Calculated properties

With HSE06-D3(BJ)//r²SCAN+rVV10 with a ωB97M-V cluster correction, we obtain for the reaction O-H* + O-Si(OH)3* → (O)2Si(OH)2* + H2O (condensation; following O-H* + SiCl4 → O-SiCl3* + HCl and then O-SiCl3* + H2O → O-SiCl2(OH)* + HCl and then O-SiCl2(OH)* + H2O → O-SiCl(OH)2* + HCl and then O-SiCl(OH)2* + H2O → O-Si(OH)3* + HCl; the grafted Si is bonded to one O of the surface) on a-SiO2 (4.1 OH/nm²) (lateral cell size 1.45 nm²) (remark: not checked against measurements; one patch of a glass that a learned potential made) an activation energy, greatest rise from a minimum to a saddle point of 1.17 eV and an Eb,rev (largest rise from a minimum to a transition state) of 0.94 eV.